{"compound": "TiNi4Rh intermetallic", "space_group": "P6/mmm", "method": "r²SCAN", "magnitude of e²qQ/h at the Ni site [MHz]": 4.01, "highest Ni NQR frequency [MHz]": 2.00, "V_zz(Rh) [×10²¹ V/m²]": 8.13, "asymmetry parameter η of the Rh EFG tensor": 0.00}
{"compound": "Sc2Pt4AlGe", "space_group": "Amm2", "method": "r²SCAN", "C11 [GPa]": 348, "C12 [GPa]": 131, "C13 [GPa]": 106, "C22 [GPa]": 198, "C23 [GPa]": 150, "C33 [GPa]": 205}
{"compound": "NbTeS4", "space_group": "P-1", "method": "r2SCAN+rVV10", "density-of-states mass m_d* for holes [m₀]": 3.6, "N_V (300 K) [cm^-3]": 1.7e+20, "splitting of the top two valence bands [eV]": 0.23}
{"compound": "MgIrPtIn intermetallic", "space_group": "F-43m", "method": "r²SCAN", "ε″ (interband, 0.5 eV)": 59, "ε″ (interband, 0.75 eV)": 32, "ε″ (interband, 1 eV)": 27, "ε″ (interband, 1.25 eV)": 23, "ε″ (interband, 1.5 eV)": 20, "ε″ (interband, 2 eV)": 15}
{"compound": "NaLiSb2S4", "space_group": "C2", "method": "r²SCAN", "mean net atomic charge of Na from Bader analysis [e]": 0.86, "mean net atomic charge of Li from Bader analysis [e]": 0.92, "mean net atomic charge of Sb from Bader analysis [e]": 1.25, "mean net atomic charge of S from Bader analysis [e]": -1.07}
{"compound": "Ti2RuIr intermetallic", "space_group": "P4/mmm", "method": "r²SCAN", "C11 [GPa]": 364, "C12 [GPa]": 180, "C13 [GPa]": 184, "C33 [GPa]": 311, "C44 [GPa]": 96.3, "C66 [GPa]": 133}
{"compound": "BiCuOSe", "space_group": "P4/nmm", "method": "r2SCAN shifted to the HSE06 gap+SOC", "calculated absorption onset relative to the band gap [eV]": 0.13, "absorption threshold for vertical transitions at α = 10 μm⁻¹ [eV]": 1.53, "absorption coefficient at 589 nm from direct transitions [per μm]": 33, "ideal PCE at 0.5 μm absorber thickness (direct transitions only) [%]": 23.6}
{"compound": "Sr2LaAg6 intermetallic", "space_group": "P6/mmm", "method": "r²SCAN", "mean net atomic charge of Sr from Bader analysis [e]": 1.39, "mean net atomic charge of La from Bader analysis [e]": 1.52, "mean net atomic charge of Ag from Bader analysis [e]": -0.72}